Calculated properties

At the r2SCAN+rVV10 level, the reaction HBpin → B(pin)* + H* (HBpin = pinacolborane) on pristine Ru(0001) (lateral cell area: 1.01 nm²) shows a Bader charge on the reacting Ru atom in the transition state of -0.07 e, a Bader charge on the reacting B atom in the transition state of 1.48 e and a Bader charge on the reacting H atom in the transition state of -0.17 e.
According to r2SCAN+rVV10, the reaction Ru(dmpd)2 → Ru(dmpd)* + dmpd* (with further changes of bonds; Ru(dmpd)2 = bis(2,4-dimethylpentadienyl)ruthenium) on bare TiSi2 (C54) (001) (lateral cell area: 1.57 nm²) (remark: other bonds change too; the saddle may be that of another motion; the slab has a lower form) has a Bader charge on the reacting Ru atom in the transition state of -0.50 e.
At the r2SCAN+rVV10 level, the reaction RuO4 → RuO3* + O* at a full inhibitor layer of trichloro(propyl)silane (bound by Si(nPr)Cl3 → SiC3H7Cl2* + Cl*; 2.0 per nm²), less one molecule per cell, on pristine Cu(111) (lateral cell area: 1.48 nm²) (remark: the inhibitors move aside, over an unknown barrier) shows a Bader charge on the reacting Ru atom in the transition state of 1.49 e and a Bader charge on the reacting O atom in the transition state of -1.03 e.